First-principles data

A neutral S vacancy (site 1 of 2) in rhombohedral CsS2Sc (space group R3m) (28-atom cell) was studied in PBE0 (remark: doubtful: the moment doesn't fit the electron count, so bands are partly filled on this k-mesh), where its calculated max. energy gap near EF equals 2.075 eV, its calculated occupied-unoccupied gap equals 0.000 eV, its total spin magnetic moment of the cell equals 1.25 Bohr magnetons and its highest spin moment of any atom equals 0.096 Bohr magnetons.
monoclinic Fe2Ni6Pd(001) surface (space group C2/m) (7.1 Å film) was studied in DFT-PBEsol, where its work function equals 4.57 eV.
Within DFT (r2SCAN), a neutral O vacancy (next to 2 Ga and 1 W) in orthorhombic Ga2MnO8W (space group Cmmm) (24-atom cell) is found to have a total spin magnetic moment of the cell of 8 Bohr magnetons and a highest spin moment of any atom of 3.360 Bohr magnetons.
Within PET-OMAD-S (machine-learned potential), Na at the Sr position (next to 4 Ag and 3 Ga) in monoclinic AgGaSr2 (space group P2_1/m) (1 in 16) is found to have a ΔE_sub of 0.69 eV.